First-principles data

| crystal | space group | method | result | measured |
|---|---|---|---|---|
| RbLaCdS3 | Cmcm | r2SCAN+rVV10 | effective hole mass parallel to b 1.9 m0; effective mass of holes in the a direction 2.1 m0; hole effective mass along [001] 7.7 m0 | - |
| Ti$_{6}$GeN | R$\bar{3}$m | r2SCAN | rigidity modulus 70.4 GPa; modulus of elasticity in tension 182 GPa; Poisson's ratio (μ) 0.29; ρ 5.10 g/cm^3; bulk modulus B 148 GPa; universal elastic anisotropy index 0.38 | - |
| Li$_{2}$TmScSe$_{4}$ | P2/m | r2SCAN | number of electrons in occupied 5d states per Tm atom 1.9; number of electrons in occupied 3d states per Sc atom 1.6; number of electrons in occupied 4p states per Se atom 4.9; barycentre of the filled part of the Se 4p band referenced to the valence band edge E$_{v}$ -2.06 eV | - |
| FePt3 | P63/mmc | r2SCAN | rigidity modulus 73.1 GPa; modulus of elasticity in tension 199 GPa; Poisson's ratio (μ) 0.36; ρ 18.1 g/cm^3; bulk modulus B 243 GPa; universal elastic anisotropy index 0.34 | FePt3 (isoferroplatinum, Pm-3m): density = 18.42 g/cm³ (calculated from X-ray cell) |